Computed values

GGA-PBEsol gives ordered Ge₂Sn₀.₅Si₀.₅N₄ (Pm) an excess enthalpy over a mechanical mixture of Pm Ge₂SiN₄ and Pm Ge₂SnN₄ of 26.97 meV per atom.